DFT results

SrAl4 (I4/mmm), germanium replacing aluminum (5-fold site), 12.5% Ge substitution by LDA => density of electronic states g(E) within roughly 0.4 eV on either side of the Fermi level 0.355 states/eV per atom
WMo3N2 (Imm2), (100) slab, t_film = 4.2 Å by PBE => vacuum work function 3.48 eV
Sc6In2GaN9 (P-31m) by PBE => excess enthalpy over a mechanical mixture of P-3m1 Sc2GaN3 and P-3m1 Sc2InN3 10.41 meV atom⁻¹
ZnI2O6 (P3) by SevenNet-l3i5+D3(BJ) (machine-learned potential) => mean atomic volume 14.3 Å³ per atom